{"formula": "Al₂O₃", "sg": "P2/c, No. 13", "xc": "r2SCAN + spin-orbit coupling", "VB spin splitting [meV]": 0.00, "valence-band spin-splitting strength α_v [eV Å]": 0.00, "conduction-electron spin splitting [meV]": 0.00, "spin-splitting parameter α of the conduction band [eV Å]": 0.00}
{"formula": "La₄ScAg₃", "sg": "Pmmm, No. 47", "xc": "r2SCAN", "density of states at the Fermi level [per eV per atom]": 0.95}
{"formula": "SrCa₂ZnSe₄", "sg": "Cmcm, No. 63", "xc": "r2SCAN+rVV10", "magnitude of e²qQ/h at the Ca site [MHz]": 1.52, "max. NQR freq. (Ca) [MHz]": 0.325, "zz component of the Zn electric-field-gradient tensor in its principal axis system [×10²¹ V/m²]": -1.51, "quadrupole asymmetry parameter for zinc": 0.95, "magnitude of e²qQ/h at the Zn site [MHz]": 4.47, "max. NQR freq. (Zn) [MHz]": 1.19}
{"formula": "Cs₃Cd₂F₇", "sg": "I4/mmm, No. 139", "xc": "r2SCAN", "energy above the convex hull [meV atom⁻¹]": 0.0, "atomisation energy per atom [eV per atom]": 3.62, "calculated density [g cm⁻³]": 5.29}